Computed values

BeCd₄Te₅ (space group I4̄) (2 GPa) was studied in PBEsol, where its average volume per atom equals 30.0 Å³ per atom.